Computed values

Compound  Case  Functional  Remark  log₁₀ gas permeability in mol·m/(m²·s·Pa), that cell, dilute limit, 25 °C  log₁₀ gas permeability in mol·m/(m²·s·Pa), that cell, dilute limit, 200 °C  log₁₀ gas permeability in mol·m/(m²·s·Pa), that cell, dilute limit, 400 °C
glassy InGaZnO$_{4}$  one N2 molecule, at one cell's bottleneck, in a ring of 4 In, 2 Zn and 6 O atoms, centred 1.84 Å from the nearest atom of the undisturbed glass, closest contact N to Zn 2.06 Å  transition-state theory on r²SCAN+rVV10  not checked against measurements; a learned potential made the glass; bonds of the glass change; a lower path may be missing; uncertain by an order of magnitude or more; a real film may be far more permeable  -80.4  -56.5  -44.3